r2SCAN+rVV10 gives Sb_6/graphene (lowest heaped or upright form) a minimum Sb-Sb interatomic distance in the cluster of 2.86 Å, a closest contact with a surface C atom of 3.64 Å, a sum of the Bader charges of the cluster atoms of 0.05 e, a Σm_Hirshfeld over the cluster atoms (spin only) of 0.0 μB and an adhesion energy relative to the free cluster frozen in its supported geometry (positive = bound) of 0.70 eV.
r2SCAN+rVV10 predicts that a cluster of 5 Sb atoms on TiN(111) where the next N layer is replaced in full by NH (lowest flat-lying form) (remark: an idealized termination) has a minimum Sb-Sb interatomic distance in the cluster of 2.71 Å, a closest contact with a surface H atom of 2.87 Å, a sum of the Bader charges of the cluster atoms of -0.55 e, a Σm_Hirshfeld over the cluster atoms (spin only) of 0.0 μB and an adhesion energy relative to the free cluster frozen in its supported geometry (positive = bound) of 2.48 eV.